According to DFT-r2SCAN, an O atom (bonded to 1 Ga and 2 Zn; 3.74 Å from the defect) at interstitial H (charge -1; as a hydroxyl; nearest metals Ga at 2.3 Å, Ga at 2.6 Å, In at 2.9 Å, Ga at 2.9 Å and Zn at 3.0 Å) in a-InGaZnO4 obtained at a quenching rate of 270 K ps⁻¹ (remark: such values missed their lab check; a learned potential made the glass; metals trap two of the electrons, and in HSE06 such forms are almost never as stable as charge +1; includes a lasting rearrangement of the glass) has an oxygen-17 quadrupolar coupling C_Q of 4.92 MHz and a quadrupolar asymmetry parameter ηQ of 0.62.
According to scalar-relativistic ωB97M-V, a free pair of neutral nitrogen and technetium atoms (lowest-lying state found, central collision (b = 0), energy in the centre-of-mass frame) (remark: not checked against measurements) has a closest-approach distance at 1000 eV of 0.421 angstrom and a closest-approach distance at 3000 eV of 0.2737 angstrom.